Computed values

scheelite SrWO4 (space group I41/a), Ir substituting for W, 1 in 4 / r²SCAN / a: 5.447 angstrom / lattice parameter c: 11.97 angstrom / ⟨d⟩ from the doped site to its 4 NNs: 1.820 angstrom / relative change in volume per atom: 0.350 %
monoclinic LiMgCl2Br (space group P21/m, No. 11) / r²SCAN / a: 6.504 angstrom / length of lattice vector b: 3.792 angstrom / lattice parameter c: 9.448 angstrom